Calculated properties

| crystal | case | method | remark | smallest bond length d(Ni–Si) [angstrom] | d_max(Ni–Si) [angstrom] | surface–adsorbate Ni–I bond length [angstrom] |
|---|---|---|---|---|---|---|
| bare NiSi(010), in the setting Pnma, whose b is the shortest axis | surface Ni atom (bonded to 4 Si, and to I of the adsorbate; 0.2 Å above the adsorbate-free surface's top heavy atom; one of 2 alike) beside reacted HfI4 (split into HfI2 (on Ni and Si), I (on Ni) and I (on Si)), coverage 0.89 per nm² | r²SCAN+rVV10 | the thin slab distorts; the surface is metastable, as it has a lower form; other products may be lower | 2.23 | 2.36 | 2.81 |